First-principles data

Calculations on the loss of one H atom from adsorbed SiH4 to the Mo(321) surface, leaving SiH3* and H*, at a fluorine precoverage of 10.8 atoms per nm² (periodic surface cell of 1.11 square nanometres) with harmonic transition-state theory on RPBE//rev-vdW-DF2 (remark: the layer rearranges into a higher form than its reference, and a lower one may exist; the saddle has no imaginary mode on a rigid slab) yield a 300 °C reverse rate constant per site at unit coverages, log10(k/s⁻¹) of 9.8.
Calculations on the reaction COH* → OH* + C* on Al-terminated D023-ZrAl3(110) with harmonic transition-state theory on RPBE//rev-vdW-DF2 yield a 300 °C reverse rate constant per site at unit coverages, log10(k/s⁻¹) of -4.7.
Calculations on the reaction Al(CH3)3I* + Cu* → Al(CH3)2I* + Cu(CH3)* on Cu(111) with harmonic transition-state theory on rev-vdW-DF2 (remark: this method missed its lab check on barriers; the path may rise further; only an estimate, as no saddle converged) yield a 300 °C reverse rate constant per site at unit coverages, log10(k/s⁻¹) of 2.5.
With harmonic transition-state theory on RPBE//rev-vdW-DF2, we obtain for the reaction SiClF3* → SiF3* + Cl* on Si-terminated tetragonal WSi2(112) precovered with 9.6 F per nm² (1.24 nm² cell) (remark: the surface itself rearranges; the layer rearranges into a higher form than its reference, and a lower one may exist; an adsorbed state may be short-lived; the barrier may be too high, as the path starts above the reactants' lowest state; may include a further rebuilding of the surface) a 300 °C reverse rate constant per site at unit coverages, log10(k/s⁻¹) of -5.3.
With harmonic transition-state theory on optB88-vdW//rev-vdW-DF2, we obtain for H loss from adsorbed AlH(CH3)2 to give Al(CH3)2* and H* on the Al/Ni termination of NiAl(110) after preadsorption of 7.5 CH3/nm² (periodic surface cell of 0.94 square nanometres) (remark: the same calculation in rev-vdW-DF2 missed its lab check on clean surfaces' barriers; the layer rearranges into a higher form than its reference, and a lower one may exist; an adsorbed state may be short-lived; the layer rearranges into a lower form than its reference; the layer has a lower arrangement that the search missed; counts from the reactant's rearranged layer; the top may be too high, as its layer is in a higher form than the reactant's) a 300 °C reverse rate constant per site at unit coverages, log10(k/s⁻¹) of 8.2.
With harmonic transition-state theory on rev-vdW-DF2, we obtain for the reaction Hf(NH2)CpCl3* → Hf(HCl)Cp(NH)Cl2* on Hf/N-terminated HfN(100) (remark: this method missed its lab check on barriers; an adsorbate's ring lies on the surface, and has nearly left its metal; the path's real top is probably higher; probably too high; only an estimate, as no saddle converged) a log10 k_r (s⁻¹) for the reverse reaction at 300 °C of 5.5.
With harmonic transition-state theory on r2SCAN+rVV10//rev-vdW-DF2, we obtain for the loss of one H atom from adsorbed SiH4 to the Rh(111) surface, leaving SiH3* and H*, at a fluorine precoverage of 11.9 atoms per nm² (periodic surface cell of 1.01 square nanometres) (remark: the same calculation in rev-vdW-DF2 missed its lab check on clean surfaces' barriers; an adsorbed state may be short-lived; the slab's lower magnetic state isn't used) a 300 °C reverse rate constant per site at unit coverages, log10(k/s⁻¹) of 13.1.
With harmonic transition-state theory on rev-vdW-DF2, we obtain for the reaction of adsorbed Si3H8 with adsorbed fluorine to form adsorbed SiH3SiH2SiH2 and adsorbed HF on Mo/Si-terminated tetragonal MoSi2(110) (remark: this method missed its lab check on barriers; a bond is so stretched that an adsorbate may be little more than its pieces) a 300 °C reverse rate constant per site at unit coverages, log10(k/s⁻¹) of 9.2.
Calculations on the reaction Ru(CH2CHCHCH2)(PhEt)* + O* → Ru(PhEt)* + CH2CHCHCH2O* on Ru(10-15) (PhEt: ethylbenzene) with harmonic transition-state theory on optB88-vdW//rev-vdW-DF2 (remark: the same calculation in rev-vdW-DF2 missed its lab check on barriers; an adsorbate's ring lies on the surface, and has nearly left its metal; only an estimate, as no saddle converged) yield a 300 °C reverse rate constant per site at unit coverages, log10(k/s⁻¹) of -1.3.
With harmonic transition-state theory on r2SCAN+rVV10//rev-vdW-DF2, we obtain for the surface reaction SiHCl3* → SiHCl2* + Cl* over Si-terminated NiSi2(111) with a preadsorbed Cl density of 8.7 per nm² (periodic surface cell of 1.15 square nanometres) (remark: the same calculation in rev-vdW-DF2 missed its lab check on clean surfaces' barriers; the surface itself rearranges; the layer rearranges into a higher form than its reference, and a lower one may exist; an adsorbed state may be short-lived; the barrier may be too high, as the path starts above the reactants' lowest state) a 300 °C reverse rate constant per site at unit coverages, log10(k/s⁻¹) of 3.3.
With harmonic transition-state theory on optB88-vdW//rev-vdW-DF2, we obtain for the reaction AlH(CH3)2* → AlH(CH3)* + CH3* on Al-terminated γ-TiAl(110) precovered with 17.5 Al per nm² (periodic surface cell of 1.37 square nanometres) (remark: the same calculation in rev-vdW-DF2 missed its lab check on clean surfaces' barriers; the barrier may be far too high, as the top wasn't joined to the reactant; no saddle, as the path falls straight to the products) a 300 °C reverse rate constant per site at unit coverages, log10(k/s⁻¹) of 8.5 and a log10 of the probability of reaction per surface impingement from the gas at 300 °C of 0.0.
Calculations on the reaction Ti(N(CH3)2)2Cl2* → Ti(N(CH3)2)2Cl* + Cl* on Al-terminated Al3Ti(110) precovered with 8.6 C per nm² (1.4 nm² cell) with harmonic transition-state theory on r2SCAN+rVV10//rev-vdW-DF2 (remark: the same calculation in rev-vdW-DF2 missed its lab check on clean surfaces' barriers; the surface itself rearranges; the layer rearranges into a higher form than its reference, and a lower one may exist; an adsorbed state may be short-lived; the layer rearranges into a lower form than its reference; the layer has a lower arrangement that the search missed; the barrier may be too high, as the path starts above the reactants' lowest state; counts from the reactant's rearranged layer; may include a further rebuilding of the surface; the barrier may be too low, as DFT didn't follow the whole path) yield a 300 °C reverse rate constant per site at unit coverages, log10(k/s⁻¹) of -0.1.
With harmonic transition-state theory on optB88-vdW//rev-vdW-DF2, we obtain for the reaction SiH2I2* → SiHI2* + H* on Si-terminated CoSi2(111) precovered with 2.7 Me-amd per nm² (1.49 nm² cell, Me-amd: N,N'-dimethylacetamidinate) (remark: the same calculation in rev-vdW-DF2 missed its lab check on clean surfaces' barriers; the layer rearranges into a lower form than its reference; the layer rearranges into a higher form than its reference, and a lower one may exist; the layer has a lower arrangement that the search missed; the barrier may be too low, as DFT didn't follow the whole path) a 300 °C reverse rate constant per site at unit coverages, log10(k/s⁻¹) of 2.1.
With harmonic transition-state theory on optB88-vdW//rev-vdW-DF2, we obtain for the reaction Al(C2H5)(EtCp)* → Al(EtCp)* + C2H5* on Al/Ru-terminated RuAl(110) (remark: the same calculation in rev-vdW-DF2 missed its lab check on barriers) a 300 °C reverse rate constant per site at unit coverages, log10(k/s⁻¹) of 7.4.
With harmonic transition-state theory on optB88-vdW//rev-vdW-DF2, we obtain for the reaction SiBrI* → SiBr* + I* on Sc/Si-terminated ScSi(010) (axes c < a < b) (remark: the same calculation in rev-vdW-DF2 missed its lab check on barriers; an adsorbate has partly split; no saddle was found on the path; further bonds break past the saddle) a 300 °C reverse rate constant per site at unit coverages, log10(k/s⁻¹) of -2.8.
With harmonic transition-state theory on rev-vdW-DF2, we obtain for the reaction Cu(P(CH3)3)(acac)* → Cu(P(CH3)3)* + acac* on Al-terminated θ-CuAl2(001) precovered with 10.9 Al per nm² (1.83 nm² cell, acac: acetylacetonate) (remark: this method missed its lab check on clean surfaces' barriers; the surface itself rearranges; the layer rearranges into a higher form than its reference, and a lower one may exist; the saddle has no imaginary mode on a rigid slab; an earlier saddle may be higher) a 300 °C reverse rate constant per site at unit coverages, log10(k/s⁻¹) of 0.2.